Compound	Space group	Method	Density [g/cm³]	Cohesive energy [eV/atom]	States at Fermi level [per eV per atom]
Ta₂WRu	Fm-3m, No. 225	DFT (r2SCAN)	16.56	7.87	0.25